Calculated properties

| formula | symmetry | case | theory | remark | result |
|---|---|---|---|---|---|
| gaseous HfH(NMe2)2⁻ | - | singlet, anion of: bis(dimethylamido)hydridohafnium | ωB97M-V//ωB97X-D3(BJ) | - | electronic energy of the triplet relative to the singlet 0.38 eV |
| gas-phase protolysis Ru(CH3)Cp(CO)2 + HI → RuCpI(CO)2 + CH4 | - | - | PBE0-D3(BJ)//ωB97X-D3(BJ) | the same calculation in ωB97M-V missed its lab check on transition metals' reaction enthalpies | reaction enthalpy at 298 K -149.3 kJ/mol |
| β-Si3N4(0001) with 6.0 Cl and 6.0 NH per nm² | - | recoil ejection of H from the surface, single trajectory, H bonded to 1 surface N atom and 1.01 Å lower than the highest atom, given 5.4 eV of kinetic energy along the outward normal, 1.50 nm² supercell, T = 0 K | r²SCAN molecular dynamics | - | force pulling the H back (at 1.81 fs) 5.17 eV/Å; force pulling the H back (at 4.44 fs) 3.67 eV/Å; force pulling the H back (at 10.61 fs) 0.41 eV/Å; force pulling the H back (at 20.3 fs) -0.14 eV/Å; force pulling the H back (at 28.58 fs) -0.11 eV/Å; force pulling the H back (at 36.31 fs) -0.03 eV/Å |
| clean (100) face of silicon with p(2×2)-ordered buckled dimers | - | band of the rock of CH2 bonded to C and N (mixed with the rock of CH3 bonded to C; 4 modes per cell) at the reacting site after the step Hf(NEtMe)4 → Hf(NEtMe)3* + NEtMe*, 1.2 nm² supercell | PBEsol | not checked against measurements; the product may have lower forms | infrared intensity (per cell, field normal to the surface) 2.4 km/mol |
| wet-etch step in which HBr in water breaks the Ge-O bond of the GeO2 cluster model Ge(OH)3-OGe(OH)3 | - | 1 M pre-complexed etchant, +3 explicit H2O, associative route | LC-ωPBE-D3(BJ)/SMD//B3LYP-D4 | this method missed its lab check | Gibbs energy barrier at 25 °C (largest rise from the reactants or any minimum reached first) 43.9 kJ/mol; log10 of the Eyring rate per bond in s⁻¹ (25 °C, 1 mol/L of preassociated etchant) 5.1 |
| a-Al2Lu | - | melt-quench model, fixed atomic positions | r²SCAN + Kubo-Greenwood on PBEsol geometries | this method missed its lab check on glasses; a learned potential made the glass | residual resistivity 137 μΩ cm |
| cubic NiAl (nickel monoaluminide) | Pm-3m, no. 221 | free-standing 3.04 nm thick (110) film, thickness: 15 atomic layers, adsorbate: H (ordered, top side only), coverage: 8.6 atoms/nm² | PBEsol on rescaled r²SCAN geometries | this method missed its lab check on elements' work functions | work function (mean of the top and bottom faces) 4.62 eV |
| hexagonal Ti5Si3 (pentatitanium trisilicide) | P6_3/mcm, no. 193 | interstitial oxygen diffusion, highest-energy TS for 3D migration, O coordination: 2 Si + 3 Ti | r²SCAN | - | Bader charge of O -1.57 e; Bader volume of O 10.0 Å³ |
| O loss from SbOF2⁺ to give SbF2⁺ in the gas phase | - | - | ωB97M-V//ωB97X-D3(BJ) | not checked against measurements; a ground state's spin is unsure | dissociation energy at 0 K 0.69 eV |
| bond scission in a free BH2(PH3) molecule to form BH2 and PH3 | - | - | ωB97M-V//ωB97X-D3(BJ) | not checked against measurements | bond dissociation energy at 0 K 1.49 eV |
| Si substituting for Al at the coincidence interface of NiAl(110) with two sheets of graphene | - | substituting on the most open Al site, one solute atom per 1.04 nm², matched at 9:20 surface cells, rotated by 30°, graphene strained by 0.8% and -1.2% | r²SCAN+rVV10 | not checked against measurements; an idealized interface, with no sites tried inside the graphene | segregation energy from a substitutional site in bulk NiAl (negative if bound) -0.30 eV |
| dissociative electron capture by gaseous BF(NH2) to give B(NH2) + F⁻ | - | - | r²SCAN-D4//ωB97X-D3(BJ) | not checked against measurements | thermochemical threshold energy at 0 K 2.65 eV |
| Mo(N(CH3)2)4 adsorbed on Mo(110) precovered with 4.6 NH per nm² | - | 1.75 nm² cell | rev-vdW-DF2 | this method missed its lab check on clean surfaces; an adsorbed state may be short-lived | change in adsorption energy from the clean surface (positive if weaker) 1.09 eV |
| tetragonal Nb5GaSn2 | I4/mcm, no. 140 | at the r2SCAN equilibrium geometry | LAK + Boltzmann transport with a constant mean free path | the same calculation in r2SCAN missed its lab check | apparent carrier density from the size of the mean Hall coefficient at 295 K 5.87 ×10²² cm⁻³; Hall mobility at 295 K per nm of mean free path 0.483 cm²/(V s) |
| anatase-phase TiO2 in which hafnium replaces 1 of the titanium atoms in 8 formula units | - | (001) epilayer with +2% biaxial strain, sp. gr. P2 | HSE06 on r²SCAN+rVV10 geometries | not checked against measurements | calculated band gap 3.63 eV |
| Ir(111)-(2×2) with 0.25 ML of O in fcc sites | - | surface Ir atom (bonded to H and 9 Ir; 1.2 Å below the adsorbate-free surface's top heavy atom) beside reacted pyridine (split into C5H4N (on Ir and O) and H (on Ir)), surface coverage 0.98 nm⁻² | PBEsol ΔSCF on r²SCAN+rVV10 geometries | its lab check passed, but had no case like this; other products may be lower | core-level Ir 4f7/2 binding energy (from the Fermi level, calibrated to one measured line) 60.63 eV; core-level Ir 4f7/2 binding-energy shift (relative to the substrate's own line) -0.17 eV |